Computed values

* Hf9Ta2NbO3 in P-3m1: DFT-PBEsol (remark: doubtful: the cell and its end members may not have kept one structure) energy of mixing from Hf3NbO and Hf3TaO in the Pm-3m structure -0.347 meV/atom